Calculated properties

| compound | space group | system | theory | density of states within about 0.2 eV of the Fermi level [states/eV per atom] | mean Fermi velocity [10⁵ m/s] |
|---|---|---|---|---|---|
| TaWMo | Fmm2 | +3% [100] uniaxial strain | DFT (PBEsol) | 0.503 | 7.125 |